{"compound": "amorphous In-Ga-Zn oxide (In:Ga:Zn = 2:1:2)", "system": "O atom (bonded to 2 Ga and 2 Zn; 3.90 Å from the defect) at an O vacancy (charge 0; the missing O was bonded to 2 In and 1 Zn; nearest metals In at 1.9 Å, Zn at 2.3 Å, Zn at 2.6 Å, In at 2.7 Å and Zn at 3.2 Å)", "method": "HSE06 on r2SCAN geometries", "remark": "such values missed their lab check; a learned potential made the glass; it may ionize in a larger cell", "¹⁷O C_Q [MHz]": 1.81}
{"compound": "carbon-doped BAs (F-43m) with a dopant concentration of 5.7×10²⁰ atoms/cm³ (1.56% of the arsenic replaced)", "system": "periodic dopants in charge state q = 0, undoped lattice parameters from r2SCAN, w/o SOC", "method": "LAK on r2SCAN geometries", "remark": "not checked against measurements", "EV − EF (undoped host with the same number of holes in jellium) [eV]": 0.249}